First-principles data

cubic ZnPo (1 1 0) in F-43m, #216, 20.0 Å film
functional: HISS
computed direct band gap: 1.268 eV

trigonal MgPbSnS3 (11-20) in P3m1, #156, 4.0 Å film
functional: HISS
computed direct band gap: 3.418 eV

rhombohedral K5AuP2 (11-20) in R-3m, #166, 8.3 Å film
functional: HSE06
computed direct band gap: 0.270 eV

CaS2O6 in R3
functional: r2SCAN
computed direct band gap: 6.638 eV

rhombohedral Ga2Al2NP3 (11-20) in R3m, #160, 3.7 Å film
functional: HSE06
computed direct band gap: 3.127 eV

triclinic NbSe2Cl2 in P-1, #2
functional: HSE06+D3
computed direct band gap: 2.039 eV
harmonic mean of the directional hole effective masses: 2.303 m0

monoclinic CoTeBr in C2/m, #12, sheet, 1 layer
functional: r²SCAN+rVV10
computed direct band gap: 1.263 eV

alpha-B
functional: HSE06
computed direct band gap: 2.512 eV
experiment: B (amorphous): smallest direct gap = 1.38 eV (film, from spectral dependence of imaginary permittivity, optical constants)

tetragonal ZnO (1 1 0) in I4/m, #87, 17.4 Å film
functional: HSEsol
computed direct band gap: 2.849 eV
experiment: bulk ZnO (wurtzite, P63mc): band gap = 3.2 eV

trigonal SrCaCu2P2 (11-20) in P-3m1, #164, 4.0 Å film
functional: r2SCAN
computed direct band gap: 1.221 eV

half-Heusler VRuSb in F-43m, #216
functional: HSE06
computed direct band gap: 1.781 eV

hexagonal Ba2TlPCl2 in P-6m2, #187
functional: LAK
computed direct band gap: 0.859 eV